{"compound": "thermal ALD of Mo on Mo(321) from Mo(CH2CHCH2)Cp(CO)2, then CH3OH", "system": "doses: 10 Pa for 2 s then 100 Pa for 10 s, with 5 s purges", "method": "a mean-field microkinetic model on r²SCAN+rVV10//rev-vdW-DF2 (worse than guessing on published processes)", "remark": "this model missed its lab check; every site acts as a step edge in the model; the precursor already loosens a ligand as it lands; the model has no sink for the precursor's carbon, so any that stays limits growth; saturation is unsure, as dense layers rebuild the surface; no growth of Mo, with solid C favoured; that may be false, as this functional puts deposition too far uphill", "net number of Mo atoms deposited per unit area per cycle at 100 °C [atoms/nm²]": 0.00, "net number of Mo atoms deposited per unit area per cycle at 300 °C [atoms/nm²]": 0.00, "net number of Mo atoms deposited per unit area per cycle at 400 °C [atoms/nm²]": 0.00}